Computed values

HSE12 gives Ag2CdGeS4 in I-4 (on the lattice of Ag2ZnGeS4) a calculated band gap of 2.45 eV. Experimentally, unstrained Ag2CdGeS4 (orthorhombic, Pna2_1, Pna21) has a band gap of 2.32 eV.
DFT-r2SCAN predicts that kesterite Cu2ZnSnSe4 in I-4 (under biaxial strain of +2% in the (001) plane) has a lattice constant a of 5.813 Å, a lattice constant c of 11.10 Å, a density of 5.552 g/cm³, a mean distance to the nearest neighbour of 2.454 Å, a shortest distance from Cu to its first shell of neighbours of 2.425 Å and a longest distance from Cu to its first shell of neighbours of 2.433 Å. As measured, unstrained Cu2ZnSnSe4 (I-4) has a density of 5.67 g/cm³. As measured, unstrained Cu2ZnSnSe4 (tetragonal, I-4) has a = 5.693, c = 11.33 Å.
SevenNet-l3i5 (machine-learned potential) gives Co2NiGe2 in R3m (+0.8% uniaxial strain along [11-20]) a lowest optical phonon at the zone centre (negative if imaginary) of 132.1 cm⁻¹.
DFT-r2SCAN predicts that ThCdNAs in R-3m (-0.75% uniaxial strain along [11-20]) (remark: without LO-TO splitting) has a top optical phonon of 535 cm-1.
LDA (VWN) gives MnFe in Cmmm a calculated band gap of 0.00 eV.
DFT-PBEsol predicts that CaAg4P2 in Cmmm (pressure: 5 GPa) has a density of states within about 0.2 eV of the Fermi level of 0.238 states/eV per atom.
PET-OMat-S (machine-learned potential) predicts that Ru4NiPdAl4 in Amm2 has a volume of 13.6 Å³/atom.
DFT-PBEsol gives Ba2TiSnO6 in Fm-3m a highest zone-centre vibration of the computed cell of 746.6 cm⁻¹.